Computed values

According to DFT (PBEsol), Cd3SSe2 (P3m1) has a formation energy per atom of -0.6 eV/atom.